First-principles data

Compound  Functional  Remark  Shortest distance to an Cu atom at the transition state of the lowest-barrier hop [Å]  Δz from the clean surface's topmost atom, at the saddle point of the hop with the lowest activation energy [Å]  Bader charge in the transition state (TS) of the easiest hop [e]  Absolute value of the Hirshfeld-projected spin moment on the adatom, easiest-hop TS [μB]
single W adatom on Cu(100) with Au in a quarter of its top layer  r2SCAN+rVV10  a lower site may have been missed; functionals disagree on its spin; the added element's arrangement is assumed  2.41  1.81  0.36  3.66